MgCdZn4S6 in Cm | PBEsol+D3 (remark: doubtful: it includes the strain energy of another functional's geometry) | energy of mixing ΔE_mix (reference states: MgZn2S3 and CdZn2S3, both in space group Cmc21): 0.422 meV/atom